With HISS, we obtain for missing O atom near the interface of amorphous SiO₂ with amorphous InGaZnO₄, atomistic model 2 (0.5 Å deep in a-InGaZnO₄, measured from interface 1) (remark: one site in one model; the glass itself may hold the carrier; includes a wider rearrangement of the stack; a lower structure may be missing; the same calculation in HSE06 missed its lab check) a Fermi level above the amorphous InGaZnO₄ VBM at which charge states +2 and 0 have equal formation energy of 3.41 eV.

With HISS, we obtain for oxygen vacancy near the a-Al₂O₃/a-InGaZnO₄ interface (site with 2 Ga and 1 Zn neighbors in amorphous InGaZnO₄, 2.4 Å away from interface 1) (remark: one site in one model; a metastable level in HSE06; the glass itself may hold the carrier; the same calculation in HSE06 missed its lab check) a Fermi level above the amorphous InGaZnO₄ VBM at which charge states +1 and 0 have equal formation energy of 2.93 eV.